Within HSE06 on r2SCAN geometries, an In atom (bonded to 5 O; to 6 O without the defect; 2.45 Å from the defect) at an O vacancy holding one H (charge +1; as H on metal; the missing O was bonded to 4 In; nearest metals In at 2.1 Å, In at 2.1 Å, In at 2.5 Å, In at 2.9 Å and Zn at 3.7 Å) in amorphous phase of In-Ga-Zn-O with 10:1:1 cation stoichiometry (remark: such values missed their lab check, which had only other elements; a learned potential made the glass) is found to have a quadrupole coupling C_Q of ¹¹⁵In of 331 MHz.